Formula  Case  Functional  Remark  Result
(OH + H)/Si(100)-(2×1) (1 OH and 1 H per dimer, all OH on the same side of the row)  HfCl4 adsorbed on a full inhibitor layer of (dimethylamino)trimethylsilane (bound by SiMe3(NMe2) + H* → SiC3H9* + C2H7N; 3.4 per nm²), less one molecule per cell,, supercell area of 1.18 nm²  rev-vdW-DF2//r2SCAN+rVV10  not checked against measurements  molecular adsorption energy (negative if bound) -0.81 eV
bare Cu(111)  reaction SiH2(NEt2)2 → C8H21N2Si* + H* (by C-H scission; SiH2(NEt2)2 = bis(diethylamino)silane) at a full inhibitor layer of butanethiol (bound by BuSH → C4H9S* + ½ H2; 6.1 per nm²), less one molecule per cell,, 1.48 nm² cell  rev-vdW-DF2//r2SCAN+rVV10  not checked against measurements; an unconfirmed saddle  ETS relative to the separated reactants 1.99 eV; barrier height measured from the adsorbed state 2.57 eV; ETS(inhibited) − ETS(uninhibited), each at its best site 2.21 eV
TiN(111) with θ(O) = 1 at the next N sites and θ(H) = 1/3 on top of the O  reaction Ru(PhEt)(Et-chd) → Ru(PhEt)* + Et-chd (with further changes of bonds; Ru(PhEt)(Et-chd) = (1-ethyl-1,4-cyclohexadiene)(ethylbenzene)ruthenium), supercell area of 0.93 nm²  rev-vdW-DF2//r2SCAN+rVV10  not checked against measurements; other bonds change too  E(separated products) − E(separated reactants) 0.50 eV
clean Pt(111) surface  reaction MoO2Cl2 → MoO2Cl* + Cl* at a full inhibitor layer of butylphosphonic acid (bound by BuPO3H2 → PC4H10O3* + ½ H2; 4.8 per nm²), less one molecule per cell,, 1.67 nm² periodic slab, gas held at 10 Pa  transition-state theory on optB88-vdW//r2SCAN+rVV10  not checked against measurements; an unconfirmed saddle; the product can fall back, so it assumes a further step that takes 1 s; the reference layer relaxed to a lower form; with estimated vibrations  log10 of the net rate per site in s⁻¹ at 250 °C, for this reaction in the absence of competing ones -5.5; log10 of the net rate per site in s⁻¹ at 400 °C, for this reaction in the absence of competing ones -4.5; log10 of the net rate per site in s⁻¹ at 550 °C, for this reaction in the absence of competing ones -5.8
wurtzite-type CoO(0001) surface with a bridging OH coverage of 5.7 nm⁻² (model of the native oxide of Co)  HfCl4 adsorbed on a full inhibitor layer of (dimethylamino)trimethylsilane (bound by SiMe3(NMe2) + H* → SiC3H9* + C2H7N; 2.8 per nm²), 1.40 nm² periodic slab, gas held at 10 Pa  transition-state theory on r2SCAN+rVV10  not checked against measurements; with estimated vibrations  log10(equilibrium coverage) of the molecularly adsorbed species at 250 °C, as a fraction of sites and with reactions neglected -10.2
Si0.5Ge0.5(100)-(2×1), with one H on each dimer atom  reaction Ge-H* + MoO2Cl2 → Ge-(MoO2Cl2·H)*, 1.22 nm² cell, gas at 10 Pa  transition-state theory on optB88-vdW//r2SCAN+rVV10  r2SCAN+rVV10 missed its lab check on sticking probabilities; one random arrangement of the alloy; with estimated vibrations  log10 k_fwd (k_fwd in s⁻¹, adsorbed reactant) at 250 °C 3.7
clean CoSi₂(111) surface with Si-Co-Si trilayer termination  reaction [C4H9S]* + MoCl5 → Cl* + [C4H9S]MoCl4 at a full inhibitor layer of butanethiol (bound by BuSH → C4H9S* + H*; 3.6 per nm²), 1.10 nm² periodic slab, gas held at 10 Pa  transition-state theory on optB88-vdW//r2SCAN+rVV10  not checked against measurements; each molecule is taken to wait as the bound ion; other bonds change too; with estimated vibrations  log10 of the backward rate constant (s⁻¹) at 400 °C 4.6; −kB d ln k_des/d(1/T) of the gaseous product at 400 °C 1.15 eV; base-10 logarithm of the product desorption rate constant in s⁻¹ at 400 °C 12.1
dried a-SiO₂ substrate with strained Si exposed at the surface and free OH at 1.4 groups/nm²  reaction [C6H5N]H* + Hf(NMe2)4 → [C6H5N]Hf(NMe2)3* + HNMe2 (Hf(NMe2)4 = tetrakis(dimethylamido)hafnium) at a full inhibitor layer of aniline (bound by aniline → C6H6N* + H*; 1.4 per nm²), supercell area of 1.45 nm²  ωB97M-V//r2SCAN+rVV10  not checked against measurements; one patch of a glass that a learned potential made; the slab has a lower form  final-state energy with products adsorbed, relative to reactants at infinite separation -1.65 eV; E(separated products) − E(separated reactants) -0.71 eV
hydroxylated m-ZrO₂(-111), bridging OH coverage 4.5 nm⁻²  reaction MoCl5 → MoCl4* + Cl* at a full inhibitor layer of butanal (bound by butanal + H* → C4H9O*; 3.0 per nm²), less one molecule per cell,, 1.33 nm² periodic slab, gas held at 10 Pa  transition-state theory on r2SCAN+rVV10  not checked against measurements; an unconfirmed saddle; in the adsorbed product the ligand only bridges to the surface; other bonds change too; the true top may be higher; with estimated vibrations  log10 of the backward rate constant (s⁻¹) at 400 °C 8.0
β-Si₃N₄(0001) slab with surface densities of 6.0 nm⁻² for Cl and 6.0 nm⁻² for NH  reaction Cl* + Hf(NMe2)4 → NMe2* + HfCl(NMe2)3 (Hf(NMe2)4 = tetrakis(dimethylamido)hafnium), supercell area of 1.50 nm²  optB88-vdW//r2SCAN+rVV10  r2SCAN+rVV10 missed its lab check on barriers  barrier height measured from the adsorbed state 2.03 eV; ETS relative to the separated reactants 1.24 eV
bare Rh(111)  reaction [C6H5N]H* + Ru(EtCp)2 → [C6H5N]Ru(EtCp)* + EtCpH (Ru(EtCp)2 = bis(ethylcyclopentadienyl)ruthenium) at a full inhibitor layer of aniline (bound by aniline → C6H6N* + ½ H2; 3.0 per nm²), 0.99 nm² cell, gas at 10 Pa  transition-state theory on r2SCAN+rVV10  not checked against measurements; crowded by its periodic images; r2SCAN+rVV10's magnetism here may be an artefact; with estimated vibrations  log10 of the net rate per site in s⁻¹ at 150 °C, for this reaction in the absence of competing ones -20.3; log10 of the net rate per site in s⁻¹ at 250 °C, for this reaction in the absence of competing ones -16.0; log10 of the net rate per site in s⁻¹ at 350 °C, for this reaction in the absence of competing ones -13.5
amorphous Al2O3 with 7.2 F per nm²  tetrakis(dimethylamido)hafnium adsorbed on a full inhibitor layer of aniline (bound by aniline → aniline*; 0.9 per nm²), 1.11 nm² cell, gas at 10 Pa  transition-state theory on optB88-vdW//r2SCAN+rVV10  not checked against measurements; one patch of a glass that a learned potential made; the slab has a lower form; with estimated vibrations  log10(equilibrium coverage) of the molecularly adsorbed species at 250 °C, as a fraction of sites and with reactions neglected -1.4